Calculated properties

| Formula | Symmetry | Case | Functional | Remark | Average nearest-neighbor distance [Å] | Slab thickness between the outermost nuclei [Å] | Shortest interatomic contact [Å] |
|---|---|---|---|---|---|---|---|
| (010)-oriented NiCo2AgF8 surface | Cmmm | 10.2 Å film | r2SCAN | not the ground state | 1.995 | 9.186 | 1.920 |
| OsTe2 | Pnnm | (100) surface, 10.5 Å film | r2SCAN | - | 2.579 | 10.33 | 2.511 |